orthorhombic TiSe (titanium monoselenide) (space group Pnma), -0.8% [001] uniaxial strain | r2SCAN | computed Eg: 0.0 eV
trigonal In2Al4As3P3 (space group P3m1), +1.5% equibiaxial strain in (0001), other strain components zero | r2SCAN | reciprocal of the direction-averaged inverse hole effective mass: 0.288 m0 | elastic strain energy: 5.837 meV atom⁻¹ | mean biaxial stress (tension positive): 2.605 GPa